DFT results

- KNiPb4 (I4/mcm): DFT-r2SCAN crystal density 8.27 g/cc, cohesive energy 2.87 eV/atom, D(EF) 0.615 per eV per atom
- cubic cesium magnesium fluoride CsMgF3 (Pm-3m): r2SCAN, at 300 K with vibrations V(300 K) from r2SCAN with phonon contributions 15.10 Å³/atom